DFT results

Task: estimate the HISS result for As on O's site in β-Ga2O3 (space group C2/m) (on the O site with 3 Ga neighbours at a mean 1.87 Å, net spin 0 μB at charge +1 and 1 μB at charge 0, in a metastable form at charge 0) (remark: one charge is never the lowest (negative U); the host also self-traps holes; such barriers missed their lab check, and real ones can be far lower).
Answer: classical capture barrier from the configuration-coordinate curves (hole capture at charge 0) 2.07 eV

Task: estimate the PBEsol on HSE06 geometries result for substitutional Zn in c-Si (charge -1, spin 1/2, about Cs symmetry, nucleus: Si with 3 Si at 2.33 to 2.36 Å and 1 Zn at 2.36 Å, 3.87 Å from the atom with the most spin, mean of 2 alike).
Answer: net spin on the atom (in its Voronoi cell) 0.034 electrons

Task: estimate the B2GP-PLYP-D3(BJ)//ωB97X-D3(BJ) result for the gas-phase ion-pair formation e⁻ + CF3CF=CH2 → CF3CCH2⁺ + F⁻ + e⁻ (parent molecule: 2,3,3,3-tetrafluoropropene) (remark: not checked against measurements).
Answer: thermochemical threshold energy at 0 K 11.11 eV

Task: estimate the HSE06 on r2SCAN+rVV10 geometries result for RP Ca2TiO4 ((001) epilayer with 0% biaxial strain, Pbca structure) (remark: not checked against measurements).
Answer: computed band gap 4.02 eV

Q: What does HSE06 give for near-interfacial V_O in an amorphous Al2O3/SiO2 bilayer, both layers amorphous (a-Al2O3 side, 3.7 Å from interface 1, site with 3 Al nearest neighbors) (remark: one site in one model)?
A: The net spin moment (charge state 0) is 0.00 μB and the shortest distance across the vacancy, Al-Al (charge state 0) is 2.54 Å.

Task: estimate the HSE06-D3(BJ)//r2SCAN+rVV10 result for the reaction C4H12NOSi* + H2 → C4H13NOSi + H* at a full inhibitor layer of bis(dimethylamino)dimethylsilane (bound by SiMe2(NMe2)2 + H* → SiC4H12N* + C2H7N; 1.4 per nm²) on Cu2O(100) slab with 5.6 bridge-bonded OH per nm² (native Cu oxide model) (surface cell area 1.43 nm²) (remark: r2SCAN+rVV10 missed its lab check on layers' densities and losses).
Answer: activation barrier (from the adsorbed state) 0.96 eV, transition-state energy (relative to the separated reactants) 0.92 eV, reaction energy (from the separated reactants to the adsorbed products) 0.75 eV, reaction energy (from the separated reactants to the separated products) 1.05 eV and desorption energy of the gaseous product 0.30 eV

Task: estimate the optB86b-vdW result for trilayer MoS2–WS2–WS2 stacked AbA–BaB–AbA from the bottom up (stacking listed bottom to top, anions in uppercase, layers strained to a common in-plane lattice constant) (remark: not checked against measurements).
Answer: spacing between the facing atomic planes of layers 1 and 2 (from the bottom) 3.067 Å and spacing between the facing atomic planes of layers 2 and 3 (from the bottom) 3.076 Å

Q: What does rev-vdW-DF2 give for Ti(N(CH3)2)Cp adsorbed on Si/Ti-terminated C54-TiSi2(131) (axes a < b < c)?
A: The shortest bond from adsorbate Ti to surface Si is 2.57 Å, the shortest bond from adsorbate Ti to surface Ti is 2.94 Å, the shortest bond from adsorbate N to surface Ti is 2.10 Å, the shortest bond from adsorbate C to surface Ti is 2.54 Å, the Ti-N bond length within the adsorbate is 2.16 Å and the C-N bond length within the adsorbate is 1.48 Å.